First-principles data

r2SCAN meta-GGA gives a neutral Pd vacancy (V_Pd) (site 4 of 5) in Pd12Ti3Zr (P4/mmm, no. 123) (32-atom cell) a mean outward shift of the defect site's first shell of neighbours of -0.034 Å and a largest shift of a host atom of 0.079 Å.
r2SCAN+D3(BJ) predicts that a neutral vanadium vacancy (Vac_V) (site 1 of 2) in VSe2 (vanadium(IV) selenide) (P6_3/mmc, no. 194) (36-atom cell) has a mean outward shift of the defect site's first shell of neighbours of -0.092 Å and a largest shift of a host atom of 0.190 Å.
r2SCAN meta-GGA predicts that a neutral Al-on-Pt antisite (next to 2 Al, 1 Ge, 4 Pt and 4 Sc) in Sc2Pt4AlGe (Amm2) (24-atom cell) has a mean outward shift of the defect site's first shell of neighbours of -0.027 Å and a largest shift of a host atom of 0.309 Å.
DFT (PBEsol) gives a neutral Zn-on-Fe antisite (Zn_Fe) in FeScZn4 (F-43m, no. 216) (24-atom cell) a mean outward shift of the defect site's first shell of neighbours of 0.056 Å and a largest shift of a host atom of 0.060 Å.
HSE06 hybrid DFT predicts that a neutral Mn vacancy in Sr2MnSi2O7 (P-421m) (48-atom cell) has a mean outward shift of the defect site's first shell of neighbours of 0.117 Å and a largest shift of a host atom of 0.300 Å.
r2SCAN meta-GGA gives a neutral In vacancy (V_In) (site 5 of 7) in AlAs8In7 (R3m, no. 160) (48-atom cell) a mean outward shift of the defect site's first shell of neighbours of -0.321 Å and a largest shift of a host atom of 0.398 Å.
r2SCAN meta-GGA predicts that a neutral Ta vacancy (V_Ta) (site 1 of 2) in Ba2NaO9Ta3 (P-3m1, no. 164) (30-atom cell) has a mean outward shift of the defect site's first shell of neighbours of 0.163 Å and a largest shift of a host atom of 0.674 Å.
r2SCAN meta-GGA predicts that a neutral Hg vacancy (V_Hg) (site 1 of 2) in Hg2Te7Zn5 (R3m, no. 160) (42-atom cell) has a mean outward shift of the defect site's first shell of neighbours of -0.327 Å and a largest shift of a host atom of 0.377 Å.
r2SCAN meta-GGA predicts that a neutral Se vacancy (V_Se) (site 1 of 2) in Cd5MgSe2Te4 (P3m1, no. 156) (36-atom cell) has a mean outward shift of the defect site's first shell of neighbours of -0.357 Å and a largest shift of a host atom of 1.037 Å.
r2SCAN meta-GGA gives a neutral Sr vacancy (V_Sr) in Ag2BaSrZn2 (P-3m1, no. 164) (24-atom cell) a mean outward shift of the defect site's first shell of neighbours of -0.022 Å and a largest shift of a host atom of 0.064 Å.
r2SCAN meta-GGA gives a neutral Ga-on-Al antisite (Ga_Al) in AlGa3P3Sb (Amm2, no. 38) (32-atom cell) a mean outward shift of the defect site's first shell of neighbours of -0.006 Å and a largest shift of a host atom of 0.016 Å.
r2SCAN meta-GGA gives a neutral Ge vacancy (V_Ge) in spinel Ge2N4Sn (28-atom cell) a mean outward shift of the defect site's first shell of neighbours of 0.176 Å and a largest shift of a host atom of 0.203 Å.
DFT (PBEsol) predicts that a neutral Yb-on-Ni antisite (Yb_Ni) in Ni2Yb (Fd-3m, no. 227) (24-atom cell) has a mean outward shift of the defect site's first shell of neighbours of 0.088 Å and a largest shift of a host atom of 0.114 Å.
r2SCAN meta-GGA gives a neutral Al vacancy (V_Al) (8-fold site) in Al2Cu2Pt (P3m1, no. 156) (30-atom cell) a mean outward shift of the defect site's first shell of neighbours of -0.283 Å and a largest shift of a host atom of 2.217 Å.
HSE06 hybrid DFT gives a neutral Al vacancy (V_Al) in CsAlCl4 (caesium tetrachloroaluminate) (Pnma, no. 62) (24-atom cell) (remark: doubtful: the cell, or its vacuum, may be too small for this result) a mean outward shift of the defect site's first shell of neighbours of -0.269 Å.
r2SCAN meta-GGA predicts that a neutral Fe vacancy (V_Fe) in CFeHfRu2 (P4/mmm, no. 123) (30-atom cell) has a mean outward shift of the defect site's first shell of neighbours of -0.171 Å and a largest shift of a host atom of 0.200 Å.
r2SCAN meta-GGA predicts that a neutral N vacancy (V_N) (next to 6 Ti) in HfInNTi (P-3m1, no. 164) (32-atom cell) has a mean outward shift of the defect site's first shell of neighbours of 0.076 Å and a largest shift of a host atom of 0.079 Å.
r2SCAN meta-GGA predicts that a neutral Al-on-Ru antisite (Al_Ru) in AlPtRuZn (F-43m, no. 216) (32-atom cell) has a mean outward shift of the defect site's first shell of neighbours of 0.083 Å and a largest shift of a host atom of 0.115 Å.
r2SCAN meta-GGA predicts that a neutral N vacancy (V_N) (next to 1 Al, 2 Ga and 1 In) in Al2Ga5InN8 (P-4m2, no. 115) (32-atom cell) has a mean outward shift of the defect site's first shell of neighbours of -0.054 Å and a largest shift of a host atom of 0.386 Å.
r2SCAN meta-GGA predicts that a neutral O vacancy (V_O) (site 8 of 8) in CdMg2O8Zn5 (R3m, no. 160) (48-atom cell) has a mean outward shift of the defect site's first shell of neighbours of -0.240 Å and a largest shift of a host atom of 0.296 Å.
r2SCAN meta-GGA gives a neutral Mg vacancy (V_Mg) in Al2Ga2Mg (I4/mmm, no. 139) (45-atom cell) a mean outward shift of the defect site's first shell of neighbours of -0.007 Å and a largest shift of a host atom of 0.080 Å.
r2SCAN meta-GGA predicts that a neutral V vacancy in VGe2 (I4/mmm) (27-atom cell) has a mean outward shift of the defect site's first shell of neighbours of 0.014 Å and a largest shift of a host atom of 0.053 Å.
r2SCAN meta-GGA gives a neutral Ba vacancy (V_Ba) in AsAu3Ba2Sn4 (P-4m2, no. 115) (30-atom cell) a mean outward shift of the defect site's first shell of neighbours of -0.021 Å and a largest shift of a host atom of 0.105 Å.
r2SCAN meta-GGA gives a neutral Cu vacancy (next to 4 Ag and 8 Cu) in Ag2Cu3 (P42/m) (30-atom cell) a mean outward shift of the defect site's first shell of neighbours of -0.012 Å and a largest shift of a host atom of 0.162 Å.